Task: estimate the HSE06 result for Ga₅P₃Te₃ in Pc.
Answer: computed bandgap 0.8 eV

Task: estimate the r2SCAN+rVV10 result for DyAgSb₂ in P4/nmm.
Answer: density ρ 8.91 g cm⁻³, E_compound − E_competing phases -27 meV/atom and electronic density of states at the Fermi level N(E_F) 0.27 per eV per atom

Task: estimate the RPBE result for the (121) Pt₄Ag surface in I4/m (slab: large).
Answer: H adsorption energy (RPBE) -0.47 eV, S adsorption energy (RPBE) -1.604 eV and ΔE_H* − ΔE_S* (RPBE) 1.13 eV

Task: estimate the r2SCAN+rVV10 result for In31CrTe16S32 in Cm (remark: the magnetic order is undecided).
Answer: largest site-resolved magnetic moment 2.68 μ_B, J_s 0.01 T and energy by which FM order is favored over the best competing order 0.0 meV per magnetic atom

Task: estimate the r2SCAN result for the (10-2) surface of HfTa3N6 in P21/m.
Answer: surface energy γ 1.5 J m-2

Q: What does r2SCAN give for CsRh₂P₂ in I4/mmm?
A: The magnetization M is 0.0 Bohr magnetons per atom.

Q: What does r2SCAN give for Nb₂PdIn in Pmma?
A: The formation energy from the elements is -0.3 eV atom⁻¹.

Task: estimate the r2SCAN result for ordered CdGe₀.₅Si₀.₅P₂ in I4̄.
Answer: density ρ 4.27 g cm⁻³, E_compound − E_competing phases 0 meV/atom and cohesive energy per atom 3.26 eV atom⁻¹

Q: What does r2SCAN+rVV10 give for Zr₃Al in Pm3̄m?
A: The magnetization M is 0.0 Bohr magnetons per atom.

Q: What does HSE06 give for ZnSc₂O₄ in Fd3̄m?
A: The n-type Fermi surface complexity factor N_v*K* from HSE06 is 1, the m_e* (HSE06, lightest direction) is 0.46 m_0, the maximum eigenvalue of the electron effective mass tensor at the HSE06 level is 0.46 m_0, the smallest HSE06-calculated vertical energy difference between the electron band and the next band near the CB edge is 0.67 eV, the assured HSE06 conduction-band complexity factor is 1 and the assured electron DOS mass m_de calculated with the HSE06 hybrid functional is 0.45 m_0.

Q: What does r2SCAN give for ordered Al₂CSe₀.₅S₀.₅ in I4̄?
A: The bulk modulus is 115 GPa.

Task: estimate the r2SCAN result for Sr₂Al₂SiO₇ in Cmm2.
Answer: bulk modulus 103 GPa

Task: estimate the PBE0 result for Sr₄CdO₅ in I4/m.
Answer: computed bandgap 4.4 eV

Q: What does r2SCAN+rVV10, against HSE06's band edges give for a Cu_Zn center in ordered Mg₀.₄Cd₀.₂Zn₀.₄Te in I4̄m2?
A: The E_A − E_V is 0.77 eV and the deepest defect transition level, from the nearer of the VBM and CBM is 0.77 eV.

Task: estimate the r2SCAN result for ordered Ba₀.₁₂₅Ca₀.₈₇₅F₂ in Fm3̄m.
Answer: bulk modulus 84 GPa

Q: What does a hydrogen-like model (on r2SCAN+rVV10's band mass) give for a Sn_In center in indium phosphide (InP) (remark: a hydrogen-like estimate)?
A: The HSE06 trap depth of the deepest defect level, relative to the nearest band edge is 0.01 eV and the HSE06 depth of the Sn donor level below the CBM is 0.01 eV.

Q: What does r2SCAN+U give for the (101) Mg₂Fe₂Ti₂VO₄(PO₄)₅ surface in P1?
A: The surface energy γ is 0.7 J m-2.

Q: What does r2SCAN+rVV10 give for the (0001) Y₂SnI₂ surface in R3̄m?
A: The surface energy γ is 0.1 J m-2.

Task: estimate the r2SCAN result for Rh₂Te₃ in R3̄c.
Answer: bulk modulus 105 GPa

Task: estimate the r2SCAN result for the (104) surface of FeCu3Al4 in P4/mmm.
Answer: H₂O adsorption energy using the regularized-restored SCAN (r²SCAN) functional -0.43 eV, NH₃ adsorption energy using the regularized-restored SCAN (r²SCAN) functional -0.78 eV and H₂O adsorption energy minus NH₃ adsorption energy with the r2SCAN meta-GGA functional 0.352 eV

Q: What does DD-r2SCANH with spin-orbit coupling give for ZrWO₅ in C2/c?
A: The bandgap difference (lowest direct − fundamental, DD-r2SCANH) is 0.04 eV.

Q: What does r2SCAN+U give for a neutral O vacancy in Tm3CrO6 in R-3 (O-rich)?
A: The defect formation enthalpy ΔH_f is 6.6 eV.

Q: What does r2SCAN+rVV10 give for Ti₅Ga₃ in P6₃/mcm?
A: The magnetization M is 0.2 Bohr magnetons per atom.

Q: What does PBEsol give for La₃AuSi₃ in Imm2?
A: The density ρ is 6.91 g cm⁻³, the E_compound − E_competing phases is 37 meV/atom and the electronic density of states at the Fermi level N(E_F) is 0.89 per eV per atom.

Q: What does r2SCAN give for ZrCo₂B₂ in I4/mmm?
A: The average volume per atom is 10 Å3/atom.

Q: What does r2SCAN give for Cu₂₄RhTi₃Mo₄Se₃₂ in I4̄2m?
A: The density ρ is 5.50 g cm⁻³, the E_compound − E_competing phases is 23 meV/atom, the cohesive energy per atom is 3.85 eV atom⁻¹ and the electronic density of states at the Fermi level N(E_F) is 0.23 per eV per atom.

Q: What does HSE06+D3 give for molybdenum oxytrifluoride (MoOF₃) in Cmcm?
A: The computed smallest valence-to-conduction band separation at the same k-point is 0.90 eV, the computed band gap with SOC is 0.87 eV, the density ρ is 4.28 g cm⁻³ and the E_compound − E_competing phases is 3 meV/atom.

Q: What does r2SCAN+U give for Lu₁₆Cu₁₅VO₄₈ in P1 (remark: the magnetic order is undecided)?
A: The magnetization M is 0.0 Bohr magnetons per atom.

Task: estimate the the study of adsorption in HSE06+D4 (starting from r2SCAN's structures) result for the (010) Ag₂CdSiTeS₃ surface in Cm.
Answer: CO adsorption energy (HSE06+D4) -0.44 eV

Q: What does r2SCAN give for the (110) Ta₃Al surface in Cmcm?
A: The non-dissociative NH₃ adsorption energy with the r2SCAN functional is -1.41 eV.

Q: What does the study of doping limits (r2SCAN, against HSE06's band edges) give for LuInO₃ in P6₃cm?
A: The E_CBM − E_pin for n-type doping is -1.04 eV and the p-type pinning energy relative to the VBM is 0.95 eV.

Q: What does r2SCAN give for the (110) TiIr₃Al₂ surface in P4/mmm?
A: The vacuum work function is 4.9 eV.